amorphous In-Ga mixed oxide with a molar In-to-Ga ratio of 1:1, O atom (bonded to 3 Ga; 2.55 Å from the defect) at interstitial H (charge -1; as H on metal; nearest metals Ga at 1.6 Å, Ga at 2.0 Å, Ga at 2.8 Å, In at 3.2 Å and In at 3.2 Å) / r²SCAN (remark: not checked against measurements; a learned potential made the glass; usually not the lowest form at this charge; without the cell's charged background, about 0.2 eV higher per unit of positive charge; with the core hole its sign may differ) / initial-state chemical shift of the O 1s binding energy from its mean in the defect-free film -0.07 eV / defect-induced initial-state shift in the O 1s binding energy of the same atom -0.43 eV